[DD-RSH-CAM with spin-orbit coupling] tetragonal lithium silver indium selenide LiAgIn2Se4 in I-4, tetragonal: calculated excess of the least direct gap over the band gap by DD-RSH-CAM = 0.00 eV
[r2SCAN] monoclinic silver hafnium sulfide Ag2HfS3 in C2/c, monoclinic: formation energy = -0.88 eV per atom